Calculated properties

## Bi–K co-substituted CaTiO3 perovskite, 1 Bi + 1 K on Ca sites in a 8-f.u. cell, lowest in energy of the configurations tested, no applied stress, space group Pm, referred to pseudocubic axes a ≤ b ≤ c
LDA results
remark: not checked against measurements; the perovskite cell's tilts and polarity may come from its cation order; functionals give different space groups
mean angle subtended at a shared anion by adjacent octahedral cations: 155.7 °
largest deviation of α, β or γ from 90°: 0.1 °

## CaTiO3-based perovskite alloy with 3 Nd on the Ca sublattice and 3 Al on the Ti sublattice per 8 formula units, space group P1, single quasi-random configuration, relaxed stress-free cell, referred to pseudocubic axes a ≤ b ≤ c
r²SCAN+rVV10 results
remark: not checked against measurements; the perovskite cell's tilts and polarity may come from its cation order
mean angle subtended at a shared anion by adjacent octahedral cations: 158.3 °
largest deviation of α, β or γ from 90°: 0.2 °

## CaTiO3-based perovskite alloy with 4 Na on the Ca sublattice and 4 Nb on the Ti sublattice per 8 formula units, space group P1, single quasi-random configuration, relaxed stress-free cell, referred to pseudocubic axes a ≤ b ≤ c
PBEsol results
remark: not checked against measurements; the perovskite cell's tilts and polarity may come from its cation order
mean angle subtended at a shared anion by adjacent octahedral cations: 155.1 °
largest deviation of α, β or γ from 90°: 0.9 °